At the PBEsol on HSE06 geometries level, Mn on Ga's site next to a vacancy of Ga in wurtzite GaN (P63mc) (charge -3, spin 2, about Cs symmetry, nucleus: Ga with 4 N at 1.85 to 1.99 Å, 3.11 Å from the atom with the most spin, mean of 2 alike) (remark: may be spin-contaminated) shows a quadrupole coupling eQVzz/h of ⁶⁹Ga of -31.2 MHz and a net spin on the atom (in its Voronoi cell) of 0.011 electrons.
At the DD-PBE0 on HSE06 geometries level, a nearest-neighbor Mg_Zn–Li_Zn pair in InGaZnO4 (P2/m) (Ga and Zn ordered in rows, charge +1, spin 1, about Cs symmetry, nucleus: Ga with 5 O at 1.87 to 2.12 Å, 1.92 Å from the atom with the most spin, mean of 2 alike) shows a quadrupole coupling eQVzz/h of ⁶⁹Ga of 12.9 MHz and a net spin on the atom (in its Voronoi cell) of -0.011 electrons.
According to HSE06 hybrid DFT, C on O's site next to interstitial Li in β-Ga2O3 (C2/m) (charge 0, spin 1/2, on the O site with 4 Ga at a mean 2.01 Å, about C1 symmetry, nucleus: Ga with 5 O at 1.95 to 2.17 Å and 1 C at 2.05 Å, 2.05 Å from the atom with the most spin) (remark: this charge is never the stable one) has a quadrupole coupling eQVzz/h of ⁶⁹Ga of -36.0 MHz, a field-gradient asymmetry η of 0.07, a net spin on the atom (in its Voronoi cell) of 0.021 electrons, a net s spin on the atom (in its PAW sphere) of 0.004 electrons, a net p spin on the atom (in its PAW sphere) of 0.010 electrons and a net d spin on the atom (in its PAW sphere) of 0.007 electrons.